compound & symmetry & method & principal component of the electric field gradient at the lanthanum site [×10²¹ V/m²] & La-site field-gradient asymmetry parameter & magnitude of C$_{Q}$(La) [MHz] & max. NQR freq. (La) [MHz] & principal component of the electric field gradient at the zinc site [×10²¹ V/m²] & Zn-site field-gradient asymmetry parameter \\
\hline
La2Ag3ZnSn4 & P-4m2 & r²SCAN & 5.51 & 0.23 & 27.5 & 5.85 & -2.60 & 0.00 \\